Q: What does ωB97X-D3(BJ) give for gaseous Ru(acac)2(cod) (name: bis(acetylacetonato)(1,5-cyclooctadiene)ruthenium)?
A: The Hirshfeld charge of the ruthenium atom is 0.49 e, the Hirshfeld charge on each acetylacetonato ligand is -0.22 e and the summed Hirshfeld atomic charges of the 1,5-cyclooctadiene ligand is -0.07 e.

Task: estimate the r2SCAN meta-GGA result for Se substituting for Si at the Lomer dislocation in cubic Si [Fd-3m] (Burgers vector 1/2⟨110⟩, line along ⟨110⟩, glide plane (001), core structure: 5/7 ring, one defect per 15.4 Å of line) (remark: this method missed its lab check; may be much too strong, as the cell's other dislocations add to the shear; the crystal between the cell's cores is strongly sheared).
Answer: binding energy to the dislocation in charge state +1 (positive = attractive) 0.87 eV, binding energy to the dislocation in charge state +2 (positive = attractive) 0.61 eV and binding energy to the dislocation in charge state 0 (positive = attractive) 1.11 eV

Q: What does harmonic transition-state theory on r2SCAN+rVV10//rev-vdW-DF2 give for the reaction Ru(cymene)(chd)* → Ru(chd)* + cymene* on Ru(10-15) precovered with 5.9 O per nm² (1.69 nm² cell, chd: 1,3-cyclohexadiene, cymene: p-cymene) (remark: the same calculation in rev-vdW-DF2 missed its lab check on clean surfaces' barriers; the barrier may be far too high, as the path may not begin at the reactant's lowest pose; the layer rearranges into a higher form than its reference, and a lower one may exist; the search may have missed a lower arrangement of the layer; the path may rise further; only an estimate, as no saddle converged; may be too fast, as any rise to the separated fragments isn't counted)?
A: The log10 of the probability of reaction per impinging gas molecule at 300 °C, provided the layer does not block it is 0.0.

Task: estimate the r2SCAN meta-GGA result for the calcium-hydrogen pair (Ca_Hf–H_i) in monoclinic HfO2 [P2_1/c] (charge -1, atom: O with 1 H at 0.99 Å, 2 Hf at 2.09 to 2.22 Å and 1 Ca at 2.30 Å, 1.0 Å from the defect).
Answer: QTAIM atomic charge of O in the ground state -1.36 e and O Bader charge variation ΔQ with respect to the perfect lattice -0.07 e

Task: estimate the DFT (PBEsol) result for a single Rh atom adsorbed at the B step edge (triangular microfacet) of Pd(111) (remark: the adatom is metastable, as it's lower once it enters or rearranges the surface).
Answer: dNN(Pd) at the step foot 2.52 Å, Bader partial charge at the base of the step 0.10 e and absolute value of the Hirshfeld magnetic moment at the step's foot 0.94 μB

Q: What does RPBE//r2SCAN+rVV10 give for the reaction O(g) → O(surface) on bare Rh(111) following oxygen adsorption, 16.1 × 10¹⁴ cm⁻² O added (in-plane supercell area: 0.75 nm2) (remark: r2SCAN+rVV10 missed its lab check; r2SCAN+rVV10's magnetism here may be an artefact)?
A: The integral reaction energy at this coverage, averaged from zero coverage is -3.67 eV.

Task: estimate the r2SCAN+rVV10 result for the band of the twist of NH2 bonded to Hf and Si (mixed with the rock of NH2 bonded to Hf and Si; the lower in wavenumber of 2 such; one mode per cell) at the reacting site before the step N-H* + N-Hf(NH2)3* → (N)2Hf(NH2)2* + NH3 (earlier: HfCl4 binds at N-H and loses Cl as HCl, then NH3 replaces the grafted group's Cl with NH2, releasing HCl (three times)) on (0001) face of beta-Si3N4 carrying 6.0 NH2 sites and 6.0 NH sites per nm² (slab model with a cell area of 1.5 nm²) (remark: not checked against measurements).
Answer: infrared intensity per cell for polarization perpendicular to the surface 0.5 km/mol

Q: What does PBEsol ΔSCF on r2SCAN+rVV10 geometries give for a C atom (in C8H17CoN2; bonded to 2 N and C) of the adsorbed product of the step O-H* + Co(iPr-amd)2 → O-Co(iPr-amd)* + HiPr-amd (iPr-amd = N,N'-diisopropylacetamidinato) on α-cristobalite SiO2(101) surface with 4.9 single silanol groups per nm² (θ = 0.61 nm⁻²) (remark: its lab check passed, but had no case like this; the product may have lower forms; less sure, as electrons probably drifted into a level that the hole pulls down)?
A: The C 1s binding energy (referenced to the vacuum level of the adsorbate-free surface, calibrated to one measured line) is 291.91 eV.

Task: estimate the binary-encounter-Bethe (BEB) theory on G0W0 levels//ωB97X-D3(BJ) result for gaseous SiMe3(NC4H8) (name: trimethyl(pyrrolidino)silane) (remark: not checked against measurements).
Answer: total electron-impact ionization cross section at 10 eV 0.295 Å², total electron-impact ionization cross section at 12 eV 0.961 Å², total electron-impact ionization cross section at 15 eV 3.69 Å², total electron-impact ionization cross section at 20 eV 9.86 Å², total electron-impact ionization cross section at 30 eV 18.7 Å² and total electron-impact ionization cross section at 50 eV 25.5 Å²

Q: What does r2SCAN meta-GGA give for hexagonal Be [P6_3/mmc] (under (10-10)[-12-10] shear, all other stress components relaxed)?
A: The small-strain shear modulus is 148 GPa.

Q: What does r2SCAN-D4//ωB97X-D3(BJ) give for the reactant complex of the gas-phase abstraction Cu(dmap)2 + CH3 → Cu(CH3N(CH3)CH2C(CH3)O)(dmap) + CH4 (singlet; dmap: 1-dimethylamino-2-propoxide) (remark: not checked against measurements)?
A: The relative enthalpy at 298 K (vs. separated reactants) is -72.5 kJ/mol.

Task: estimate the ωB97M-V/SMD//B3LYP-D4 result for the second intermediate in the aqueous cleavage of the Si-Ge bond of Si(OH)3-Ge(SiH3)3 (a cluster model of SiGe) by water (3 further explicit waters, in pure water, associative path; at this point: with the bond broken and a new group on the center).
Answer: IAO charge on the central Si atom 1.96 e and IAO partial charge of the leaving germanium atom -0.62 e

Q: What does r2SCAN on HSE06 geometries give for the scandium-nitrogen pair (Sc_Al–N_i) in w-AlN (charge +1, spin 1, about Cs symmetry, nucleus: N with 1 N at 1.26 Å, 2 Al at 1.91 Å and 1 Sc at 2.44 Å, part of the defect, 1.26 Å from the atom with the most spin) (remark: in a test radical the isotropic part was over 25% off the all-electron value)?
A: The ¹⁴N Fermi contact hyperfine constant is 17.2 MHz and the ¹⁴N anisotropic hyperfine constant b (A∥ = a + 2b) is -9.72 MHz.

Q: What does CCSD(T)//ωB97X-D3(BJ) give for gas-phase abstraction from HfF4 by SiCl3 to form HfF3 and SiCl3F (remark: the same calculation in ωB97M-V missed its lab check on activation energies; part of the path wasn't followed, so the barrier may be higher; strong spin-orbit coupling is left out; its basis overbinds saddles with such heavy atoms, so the barrier is probably too low)?
A: The transition-state enthalpy at 298 K (relative to the separated reactants, doublet path) is 18.9 kJ/mol.

Q: What does LAK on r2SCAN geometries give for an O atom (bonded to 3 Ga; 2.39 Å from the defect) at an O vacancy holding one H (charge +1; as H on metal; the missing O was bonded to 4 Ga; nearest metals Ga at 1.9 Å, Ga at 2.1 Å, Ga at 2.5 Å, Ga at 2.7 Å and Ga at 3.0 Å) in amorphous In-Ga oxide (In:Ga = 1:5) (remark: such values missed their lab check; a learned potential made the glass; the structure isn't a minimum in HSE06; includes a lasting rearrangement of the glass)?
A: The ¹⁷O C_Q is 5.10 MHz.

Task: estimate the HSE06 hybrid DFT result for Si on B's site next to interstitial H in cubic BAs [F-43m] (in its lowest form at each charge) (remark: not checked against measurements).
Answer: relaxation volume in charge state 0 15.8 Å3, biaxial strain coefficient of the formation energy, (001) plane, tensile strain positive, charge state q = 0 -219 meV/%, dE_f/dε for uniaxial stress ∥ [110] (ε > 0 in tension, q = 0, min. over orientations) -137 meV/% and strain derivative of the defect formation energy for uniaxial stress along [110] (tensile strain positive), charge state 0, maximum over defect orientations -77 meV/%

Task: estimate the LDA on PBEsol geometries result for randomly distributed substitutional Hf on Si sites in orthorhombic Ni1 Si1 [Pnma] (Si-site fraction 6%, overall site fraction 3.1/100) (remark: many defects may have changed form on relaxing).
Answer: Fermi-level DOS per atom 0.30 states/(eV atom)

Q: What does r2SCAN meta-GGA give for an O atom (of a hydroxyl; neighbours Zn at 2.00 Å (which has 4 O), In at 2.24 Å (5 O), In at 2.52 Å (5 O); H at 0.992 Å; 0.99 Å from the defect) at an O vacancy holding two H (charge +2; as one H on metal and a hydroxyl; the missing O was bonded to 3 In and 1 Zn; nearest metals In at 2.1 Å, In at 2.2 Å, Zn at 2.7 Å, In at 2.7 Å and Zn at 2.9 Å) in a-In–Ga–Zn–O with cation ratio In:Ga:Zn = 3:1:1 (remark: such values missed their lab check; a learned potential made the glass)?
A: The ¹⁷O C_Q is -3.57 MHz and the electric field gradient asymmetry parameter is 0.49.

Task: estimate the ωB97M-V/SMD//B3LYP-D4 result for the aqueous cleavage of the Si-H bond of SiH2(CH3)-H (a cluster model of hydrogen-rich SiC or SiCO) by OH⁻ (3 further explicit waters, etchant at 1 mol/L, associative path) (remark: this method missed its lab check).
Answer: relative Gibbs energy of the post-reaction complex (25 °C, separated reactants as zero) -72.5 kJ/mol

Task: estimate the r2SCAN on HSE06 geometries result for an osmium atom occupying a silicon lattice site in 4H-SiC [P6_3mc] (4H polytype, charge +2, spin 1, on the quasi-cubic site of Si, about C3v symmetry, nucleus: C with 4 Si at 1.88 to 1.89 Å, 4.8 Å from the atom with the most spin, mean of 3 alike).
Answer: Voronoi atomic spin population ρ 0.010 electrons

Task: estimate the TASK result for an O vacancy near the interface of orthorhombic Hf0.5Zr0.5O2(100) on amorphous Al2O3 (depth 3.3 Å into o-Hf0.5Zr0.5O2 measured from interface 1, 1 Hf + 2 Zr coordination) (remark: one site in one model; a metastable level in HSE06; the same calculation in HSE06 missed its lab check).
Answer: E(0/-1) − Ev, orthorhombic Hf0.5Zr0.5O2 4.80 eV and E(-1/-2) − Ev, orthorhombic Hf0.5Zr0.5O2 4.88 eV

Q: What does rev-vdW-DF2 give for an ordered monolayer of the phosphonic acid C11H25O4P (R-PO(OH)2 → RPO3H* + ½ H2, R = 11-hydroxyundecyl) on bare NiAl(110) (3.46 molecules per nm², 2 per cell) (remark: this kind of calculation missed its lab check; such tilts were far too large)?
A: The tail tilt ⟨θ⟩ from the surface normal is 49 deg.

Task: estimate the rev-vdW-DF2//r2SCAN+rVV10 result for the ligand transfer F* + CF3COOH → CF3COO* + HF, which hands CF3COO to a top Zn atom (originally bonded to 4 F and 1 O) on fluorinated wurtzite ZnO(10-10), with 11.9 F per nm² (1.34 nm² cell) (remark: r2SCAN+rVV10 missed its lab check on barriers; a lower path may exist; the barrier may be largely the molecule's release from another site; the saddle may be that of another motion; the surface is metastable, as it has a lower form).
Answer: intrinsic barrier from the adsorbed state 0.61 eV, saddle-point energy relative to the separated reactants -0.19 eV and reverse reaction barrier with the products still adsorbed 0.31 eV

Q: What does rev-vdW-DF2//r2SCAN+rVV10 give for the reaction La* + 3 Hacnac(g) → La vacancy holding 3 H + La(acnac)3(g) (acnac = 4-iminopent-2-en-2-olate) at a top La atom (originally bonded to 6 O) on unfunctionalized hexagonal La2O3(0001) (in-plane supercell area: 1.20 nm2) (remark: r2SCAN+rVV10 missed its lab check on which materials etch)?
A: The overall ΔE per removed atom is -0.54 eV.

Task: estimate the BEEF-vdW on rev-vdW-DF2 geometries result for an ordered monolayer of the thiol C6H6S (R-SH → RS* + H*, R = phenyl, H* on a surface anion) on pristine (010) surface of β-Ga2O3 (1.46 molecules per square nanometre, with 1 in the computational cell) (remark: not checked against measurements; the uncoated surface has a lower, rebuilt form).
Answer: ΔE_rxn per molecule (vs uncoated surface + gas, negative if favourable) -2.44 eV

Q: What does ωB97M-V/C-PCM//B3LYP-D4 give for the aqueous cleavage of the Si-O bond of the silicon oxynitride cluster model Si(NH2)3-OSiH3 by HF with HCl (with 3 extra water molecules treated explicitly, 1 mol L⁻¹ preassembled etchant, via an associative pathway) (remark: this method missed its lab check)?
A: The Gibbs free energy of the reactant complex relative to the separated reactants at 25 °C is -44.4 kJ/mol, the G_rel of the 1st TS (forming Si–F bond, 25 °C, zero at separated reactants) is -13.4 kJ/mol, the relative free energy ΔG of the adduct IM1 at 25 °C (separated reactants taken as zero) is -115.4 kJ/mol, the G_rel(TS2) at 25 °C (Si–O bond making, isolated reactants = 0) is -76.6 kJ/mol, the ΔG of the second intermediate vs. separated reactants (adduct, 25 °C) is -93.5 kJ/mol and the Gibbs free energy change for forming the third intermediate (adduct) from the isolated reactants at 25 °C is -82.3 kJ/mol.

Q: What does DD-r2SCAN give for a mercury atom occupying an indium lattice site in bixbyite In2O3 [Ia-3] (In site with 6 O ligands, mean bond length 2.19 Å, net spin moment 1 μB when the charge is 0 and 0 μB when it is -1) (remark: the host also self-traps holes; such barriers missed their lab check, and real ones can be far lower)?
A: The nonradiative hole capture barrier in the Marcus approximation, charge state -1 before capture is 0.33 eV.

Q: What does r2SCAN+rVV10 give for a shorted capacitor of polar (Pca21) Hf0.5Zr0.5O2 (001) between Ti-ended TiN(111) electrodes (8 cation planes thick, ordered alloy, rock-salt TiN strained to fit the film, abrupt single-domain model, polarization counted from cubic fluorite, with W in place of all the outermost cations and 1 O added for each outermost cation at its top interface, polarized toward the top interface, planes counted from the interface that the polarization points away from) (remark: not checked against measurements)?
A: The average cation Bader charge in cation layer 7 is 2.63 e and the average cation Bader charge in cation layer 8 is 1.75 e.

Task: estimate the HSE06 hybrid DFT result for a single H trapped at an O vacancy in amorphous In–La–O with an In:La cation ratio of 5:1 (site-averaged) (remark: a learned potential made the glass; not checked against measurements; in r2SCAN it would probably ionise first at some sites).
Answer: easiest single-hop barrier for conversion of metal-bound hydrogen to hydroxyl, charge state +1 1.26 eV and lowest barrier for a single H hop between metal atoms, charge state +1 2.28 eV

Q: What does PBEsol on HSE06 geometries give for the silicon-hydrogen pair (Si_In–H_i) in zinc blende InP [F-43m] (charge +1, spin 1/2, about C3v symmetry, nucleus: In with 4 P at 2.54 to 2.55 Å, 2.55 Å from the atom with the most spin, mean of 3 alike) (remark: this charge is never the stable one; the isotropic part lacks core polarization)?
A: The Fermi contact hyperfine parameter a of ¹¹⁵In is -31.6 MHz and the b(¹¹⁵In) (A∥ = a + 2b) is -0.73 MHz.

Q: What does rev-vdW-DF2 give for substitutional Ge at the Ti site 5.1 Å below the Si/Ti-terminated Ti5Si3(0001) surface (Ge displaced from the lattice site after relaxation)?
A: The height of Ge relative to the top atomic plane of the clean surface is -4.25 Å, the off-site displacement of Ge is 1.47 Å, the distance from the germanium atom to its nearest titanium neighbor is 2.53 Å, the distance from the germanium atom to its nearest silicon neighbor is 2.66 Å, the Bader charge on Ge is -0.88 e and the maximum displacement of the host atoms is 0.38 Å.

Q: What does r2SCAN+rVV10 give for NiCp2 adsorbed on bare TiN(100) (molecularly adsorbed at 0.86 per nm²) (remark: partly dissociated, with a bond stretched by over 18%; at best metastable, as a reacted form is lower in r2SCAN+rVV10)?
A: The adsorption-induced deformation energy of the surface is 0.79 eV, the distortion energy of the adsorbate, E_dist,ads is 4.13 eV, the E_int between the deformed adsorbate and surface is -6.84 eV and the non-local van der Waals contribution to the adsorption energy is -0.92 eV.